crystal, space group, system, theory, lowest optical-branch frequency at the BZ center (negative for an imaginary mode) [1/cm]
Cu4Ni, "I4/m, No. 87", "(001) biaxial strain, ε = +2.4%", LDA, 165.5
L12 Pd3Sn, "Pm-3m, No. 221", "(111) biaxial strain, ε = -1.5%", GGA-PBEsol, 114.1